* monoclinic HfO$_{2}$, La$_{Hf}$–Zr$_{Hf}$, charge 0, spin 1/2, about C1 symmetry, nucleus: Hf with 7 O at 2.03 to 2.22 Å, 3.12 Å from the atom with the most spin: HSE06 (remark: the isotropic part lacks core polarization) ¹⁷⁷Hf principal hyperfine coupling constant (smallest in magnitude) -6.90 MHz, principal component of A(¹⁷⁷Hf) with the second-largest magnitude -7.02 MHz, ¹⁷⁷Hf HFC principal value A$_{ii}$ (greatest in magnitude) -7.91 MHz